First-principles data

| compound | system | method | remark | mean ICOHP of the intact back bonds to C before the modification (surface Si bonded to 1 Br of the added atoms) [eV] | mean ICOHP of the intact back bonds to C after the modification (surface Si bonded to 1 Br of the added atoms) [eV] |
|---|---|---|---|---|---|
| initially bare 4H-SiC(11-20) after adsorption of 3.7 HBr per nm² | lateral cell area of 1.07 nm² | r²SCAN+rVV10 | from a provisional projection | -8.46 | -7.37 |